Computed values

Q: What does DFT-r2SCAN give for a sheet of HfTiSSe3?
A: The CBM depth below vacuum is 5.5 eV.

Q: What does DFT-HSE06 give for Ag4Sn in I4/m (remark: doubtful: it includes the strain energy of another functional's geometry)?
A: The formation energy per atom is 0.0 eV atom⁻¹.

Q: What does r2SCAN+rVV10 give for a sheet of HfMoSn2Se8 in C2/m (2 layers) (remark: not the ground state)?
A: The work function is 6.0 eV.

Q: What does DFT-HSE06 give for the (100) surface plane of TaHf$_2$Ca$_3$N$_6$ in C2/m (20.8 Å thick layer) (remark: doubtful)?
A: The work function is 1.5 eV.